Computed values

With TASK, we obtain for V_O near the HfO₂/GaN(0001) interface (GaN(0001̄)/a-HfO₂, N face, interface 2, 1.5 Å into a-HfO₂, site coordinated by 3 Hf) (remark: one site in one model; the defect moves or rebonds away from this site; the same calculation in HSE06 missed its lab check) a Fermi level position above the GaN VBM where the stable charge state changes between +1 and 0 of 1.94 eV.

Calculations on an N vacancy plus F close to the interface between Si₃N₄ and a polar face of GaN (amorphous Si₃N₄ on GaN(0001) (Ga face), interface no. 1, 5.1 Å from the interface into the Si₃N₄) with DFT (r2SCAN) (remark: one site in one model; one charge is only metastable; the same calculation in HSE06 missed its lab check) yield a Fermi level position above the GaN VBM where the stable charge state changes between +2 and +1 of 3.15 eV.

With DFT (r2SCAN), we obtain for interstitial hydrogen near the interfaces of SiO₂ with the two polar faces of GaN (1.5 Å into the amorphous SiO2 from interface 1, the Ga face, (0001), of GaN against SiO2, bonded to 1 O at charge +1, bonded to 1 Ga at charge -1) (remark: one site in one model; a metastable level in HSE06; the H stays a proton, with its electrons on the stack's own atoms; the same calculation in HSE06 missed its lab check) a Fermi level position above the GaN VBM where the stable charge state changes between +1 and 0 of 2.28 eV and a Fermi level position above the GaN VBM where the stable charge state changes between 0 and -1 of 1.48 eV.

With hybrid DFT (HSE06), we obtain for V_O near the Al₂SiO₅/GaN(0001) interface (3.3 Å into amorphous Al₂SiO₅ from interface 1 (Ga face, (0001), of GaN against Al₂SiO₅), site bonded to 2 Al + 1 Si) (remark: one site in one model; one charge is only metastable; includes a wider rearrangement of the stack; not converged with the cell's size; a lower structure may be missing; this method missed its lab check) a Fermi level position above the GaN VBM where the stable charge state changes between +2 and +1 of 4.44 eV, a thermodynamic transition level (+2/+1), energy below the conduction band edge of GaN of -1.23 eV, a Fermi level above the amorphous Al₂SiO₅ VBM at which charge states +2 and +1 have equal formation energy of 5.28 eV and a conduction band minimum of amorphous Al₂SiO₅ minus the (+2/+1) charge transition level of 0.44 eV.

Calculations on V_Ga near the interface of pseudomorphic Al₀.₂₅Ga₀.₇₅N on GaN(0001) (4.2 Å into the Al0.25Ga0.75N from interface 1, the Ga face, (0001), of GaN against Al0.25Ga0.75N) with DFT (r2SCAN) (remark: one site in one model; the defect moves or rebonds away from this site; the same calculation in HSE06 missed its lab check) yield a Fermi level position above the GaN VBM where the stable charge state changes between +3 and 0 of 0.05 eV.

Calculations on a Ga vacancy with 2 extra H atoms near the Al₂O₃/GaN(0001) interface (3.4 Å from the Al₂O₃/Ga-face GaN(0001) interface (interface 1), on the GaN side) with hybrid DFT (HSE06) (remark: one site in one model; a metastable level; includes a wider rearrangement of the stack; an unsure charge correction; this method missed its lab check) yield a Fermi level position above the GaN VBM where the stable charge state changes between +5 and +4 of 0.51 eV.

Calculations on an Al vacancy near the interface of pseudomorphic Al0.5Ga0.5N on GaN(0001) (3.5 Å into the Al0.5Ga0.5N from interface 2, the N face, (000-1), of GaN against Al0.5Ga0.5N, at a site bonded to 4 N) with HISS (remark: one site in one model; the same calculation in HSE06 missed its lab check) yield a Fermi level position above the GaN VBM where the stable charge state changes between 0 and -1 of 1.51 eV, a Fermi level position above the GaN VBM where the stable charge state changes between -1 and -2 of 2.15 eV and a Fermi level position above the GaN VBM where the stable charge state changes between -2 and -3 of 2.49 eV.